DFT results

Crystal & Symmetry & System & Method & Result \\
\hline
LaCaBa & P4/nmm, no. 129 & (100) face, 9.8 Å film & BEEF-vdW & WF 2.7 eV \\
Pt4SSe4Te3 & Pm & sheet, 2 layers & rVV10 & cleavage energy E$_{cl}$ 0.6 J m⁻² \\